Calculated properties

r²SCAN gives Sr2Pd4P3 in I-4m2 a permittivity at 633 nm (ε1) of -1.7 and a permittivity at 633 nm (ε2) of 14. r²SCAN gives YCuZnSi2 in I-4m2 a permittivity at 633 nm (ε1) of 1.9 and a permittivity at 633 nm (ε2) of 18. r²SCAN gives LaAg3Ga in Cmcm a permittivity at 633 nm (ε1) of -8.8 and a permittivity at 633 nm (ε2) of 13. r²SCAN gives Sc8Ni2Ir in C2/m a permittivity at 633 nm (ε1) of 3.1 and a permittivity at 633 nm (ε2) of 17. r²SCAN predicts that La4Ni2In5 in P2/m has a permittivity at 633 nm (ε1) of -5.1 and a permittivity at 633 nm (ε2) of 17. r²SCAN gives Ca2AgAu4Ge3 in P-4m2 a permittivity at 633 nm (ε1) of -3.6 and a permittivity at 633 nm (ε2) of 16. r²SCAN predicts that FeNi in P63/mmc has a permittivity at 633 nm (ε1) of -6.1 and a permittivity at 633 nm (ε2) of 19. r2SCAN+rVV10 gives K2CaInSb2 in Ibam a permittivity at 633 nm (ε1) of 8.0 and a permittivity at 633 nm (ε2) of 8.3. r²SCAN predicts that trinickel diarsenide in Ibam has a permittivity at 633 nm (ε1) of -4.1 and a permittivity at 633 nm (ε2) of 23. r²SCAN gives MgPd4PtAs in P4/mmm a permittivity at 633 nm (ε1) of -7.6 and a permittivity at 633 nm (ε2) of 24. r²SCAN gives Y2MgIr4Ge3 in P-4m2 a permittivity at 633 nm (ε1) of 3.0 and a permittivity at 633 nm (ε2) of 18. r²SCAN gives MgMn4GaC2 in P-6m2 a permittivity at 633 nm (ε1) of 5.1 and a permittivity at 633 nm (ε2) of 19. r2SCAN+rVV10 predicts that Ni2GaTe3 in P-3m1 has a permittivity at 633 nm (ε1) of -8.6 and a permittivity at 633 nm (ε2) of 22. r²SCAN gives SrNi2RuGa4 in R-3m a permittivity at 633 nm (ε1) of -4.8 and a permittivity at 633 nm (ε2) of 17. r2SCAN+rVV10 gives ZnIn5Se8 in F-43m a permittivity at 633 nm (ε1) of 7.8 and a permittivity at 633 nm (ε2) of 0.52. r²SCAN gives NbRu3 in I4/mmm a permittivity at 633 nm (ε1) of -11 and a permittivity at 633 nm (ε2) of 35. r²SCAN gives MnCoAl2 in P4/mmm a permittivity at 633 nm (ε1) of 1.1 and a permittivity at 633 nm (ε2) of 14. r²SCAN predicts that La4Mg5Co2 in P2/m has a permittivity at 633 nm (ε1) of -8.1 and a permittivity at 633 nm (ε2) of 15. r2SCAN+rVV10 predicts that Rb2CuTe2 in C2/m has a permittivity at 633 nm (ε1) of 2.1 and a permittivity at 633 nm (ε2) of 0.26. r²SCAN gives FeRuSi2 in Pmma a permittivity at 633 nm (ε1) of 9.8 and a permittivity at 633 nm (ε2) of 14. r²SCAN gives CaScB4 in P6/mmm a permittivity at 633 nm (ε1) of 4.4 and a permittivity at 633 nm (ε2) of 7.4. r²SCAN predicts that Sr5Zn6 in Cmmm has a permittivity at 633 nm (ε1) of -9.7 and a permittivity at 633 nm (ε2) of 8.6. r²SCAN gives ScCoBN in P4/nmm a permittivity at 633 nm (ε1) of 3.7 and a permittivity at 633 nm (ε2) of 14. r2SCAN+rVV10 predicts that BaPdBi3 in Pmn21 has a permittivity at 633 nm (ε1) of -3.1 and a permittivity at 633 nm (ε2) of 20.